Calculated properties

tetragonal silicon(IV) sulfide in I-42d, no. 122, +1.2% shear deformation between [110] and [001] / DD-r²SCANH / calculated E_g^dir 5.077 eV
AgYIn2I6 in R3, no. 146, same cell size and shape as KYIn2I6 / r²SCANh / calculated E_g^dir 3.443 eV